{"formula": "ZnEt2 adsorbed on bare C54-TiSi2(001)", "case": "coverage 0.64 × 10¹⁴ cm⁻², molecular state", "xc": "rev-vdW-DF2", "remark": "the thin slab distorts; the surface is metastable, as it has a lower form", "minimum Zn-Ti distance between adsorbate Zn and surface Ti [Å]": 2.79}